formula; case; theory; result
CH2CHCH adsorbed on the Al/Cu-terminated (101) surface of θ-CuAl2; -; rev-vdW-DF2; "shortest bond from adsorbate C to surface Al 1.97 Å; shortest bond from adsorbate C to surface Cu 2.16 Å; C-H bond length within the adsorbate 1.10 Å; longest C-C bond length within the adsorbate 1.47 Å"
CH3CCHC(CH2)O on η2-CuAl(001), Al/Cu termination, axes chosen so that b < c < a; -; rev-vdW-DF2; "shortest bond from adsorbate C to surface Al 2.03 Å; shortest bond from adsorbate O to surface Al 1.80 Å; longest C-C bond length within the adsorbate 1.50 Å; C-O bond length within the adsorbate 1.30 Å"
CH3 adsorbed on Al/Sc-terminated Al3Sc(111) precovered with 8.6 CH3 per nm²; 1.16 nm² cell; rev-vdW-DF2; "shortest bond from adsorbate C to surface Al 2.11 Å; shortest bond from adsorbate C to surface Sc 2.68 Å; longest C-H bond length within the adsorbate 1.10 Å"